DFT results

Task: estimate the PBE+rVV10L result for BeGeAs<sub>2</sub> (R3m).
Answer: DOS within ~0.2 eV of E<sub>F</sub> 0.055 states/eV per atom

Q: What does DFT-r2SCAN give for the (100) surface plane of Ag<sub>3</sub>Al (Pmmn) (4.6 Å thick film) (remark: doubtful)?
A: The DOS within ~0.2 eV of E<sub>F</sub> is 0.455 states/eV per atom.

Task: estimate the rev-vdW-DF2 result for a two-dimensional crystal of CuCrTe<sub>2</sub> (P-4m2) (1 monolayer).
Answer: mean NN distance 2.635 Å, vertical height h between the lowest and highest atoms 3.492 Å and unit-cell edge length a 3.948 Å

Task: estimate the DFT-PBE result for the (001) surface plane of nickel monoboride (Cmcm) (5.9 Å thick film) (remark: doubtful: it includes the strain energy of another functional's geometry).
Answer: γ<sub>surf</sub> 2.6 J/m²